Task: estimate the DFT-PBEsol result for Ti5AuIn4 intermetallic (P4/mmm).
Answer: bulk modulus B_0 117 GPa